Computed values

harmonic transition-state theory on RPBE//rev-vdW-DF2 gives the reaction Rh(cod)(Cp)* + O* → Rh(cod)* + cyclo[CH(O)CHCHCHCH]* on Rh(211) (cod: 1,5-cyclooctadiene) (remark: an adsorbate's ring lies on the surface, and has nearly left its metal; only an estimate, as no saddle converged) a log10 of the forward rate constant in s⁻¹ (200 °C, per site at unit coverages) of -0.9, a log10 of the forward rate constant in s⁻¹ (300 °C, per site at unit coverages) of 1.4 and a log10 of the forward rate constant in s⁻¹ (400 °C, per site at unit coverages) of 3.1. LAK on r2SCAN geometries predicts that c-SrTiO₃:Cl (Pm-3m) with Cl_O on 2.08% of O sites, 1.0×10²¹ cm⁻³ (neutral dopants in a periodic supercell, undoped r2SCAN lattice parameters, without SOC) (remark: not checked against measurements; forms that distort the whole host were lower) has a Fermi level above the conduction band edge (undoped host with as many electrons in rigid bands) of 0.147 eV and a density of states at the Fermi level (undoped host with as many electrons in rigid bands) of 1.3e+22 per eV per cm³. PBEsol on r2SCAN geometries predicts that vacancy-mediated migration of tin in vanadium(III) nitride (VN) in No. 187 (on the V sublattice, in a pair with one V vacancy) (remark: not checked against measurements; a structure wasn't relaxed in its final electronic state; activation energies built on it missed their lab check) has a migration barrier (within the (001) plane) of 2.84 eV, a upper bound on the migration barrier (in all three dimensions) of 3.03 eV and a top of the highest hop in which the guest moves (above the lowest guest-vacancy pair) of 1.59 eV. r2SCAN+rVV10 gives the reaction Ta-O + H2S → Ta-SH + H-O of one molecule with one Ta-O bond in amorphous Ta2O5 (at one 1.84 Å bond picked for a low transition state, with the attacked Ta bonded to 6 O, and the leaving O to 2 Ta at an angle of 141° to the bond, in the product) (remark: a learned potential made the glass; other bonds change too; the attacked bond doesn't fully break) a distance from the attacked Ta to the leaving O of 2.04 Å, a distance from the attacked Ta to the molecule's S of 2.70 Å, a distance from the molecule's S to the transferred H of 3.11 Å and a distance from the leaving O to the transferred H of 0.98 Å. harmonic transition-state theory on rev-vdW-DF2 gives the reaction CO* → C* + O* on Si-terminated NiSi2(111) precovered with 15.6 Si per nm² (1.15 nm² cell) (remark: this method missed its lab check on clean surfaces' barriers; the barrier may be too high, as the path starts above the reactants' lowest state; the surface itself rearranges) a log10 of the forward rate constant in s⁻¹ (200 °C) of 1.0, a log10 of the forward rate constant in s⁻¹ (300 °C) of 2.5, a log10 of the forward rate constant in s⁻¹ (400 °C) of 3.5 and a log10 of the reaction probability per collision from the gas (300 °C) of -10.5. rev-vdW-DF2 gives Si₃H₈* decomposition to SiH₃SiHSiH₃* + H* over Co/Si-terminated CoSi(100) with 13.7 atoms/nm² of predeposited silicon (lateral cell area: 1.17 nm²) (remark: not checked against measurements) a reaction energy (each species adsorbed separately) of -1.09 eV. DD-RSH-CAM gives an Arᵢ center in luzonite AlAs₄Ga₃ in No. 215 (ordered alloy) (remark: a lower state may be missing; this method missed its lab check) an only stable charge of 0.00 e. DFT (r2SCAN) predicts that H_i in a-In-Sn-Zn-O (In:Sn:Zn = 1:1:1) (site-averaged, O coordination: 1 In + 1 Sn + 1 Zn) (remark: a learned potential made the glass; not checked against measurements) has an energy relative to the average O site (charge +1) of -0.23 eV.